Calculated properties

## monoclinic ZrO$_{2}$ (#14), defect pair of a scandium substitutional on zirconium and a nitrogen substitutional on oxygen, S = 1/2 center of charge +1 and roughly C1 symmetry, on the O site coordinated by 3 Zr at 2.09 Å on average
HSE06 hybrid DFT results
total spin population on the N atoms: 0.79 electrons
total spin population on the O atoms: 0.20 electrons
total spin population on the Sc atoms: 0.00 electrons
total spin population on the Zr atoms: 0.01 electrons

## rutile SnO2 (P42/mnm), N on O's site next to Sb on Sn's site, charge +1, spin 1/2, about Cs symmetry
r2SCAN on HSE06 geometries results
total spin population on the N atoms: 0.91 electrons
total spin population on the O atoms: 0.11 electrons
total spin population on the Sb atoms: -0.01 electrons
total spin population on the Sn atoms: -0.01 electrons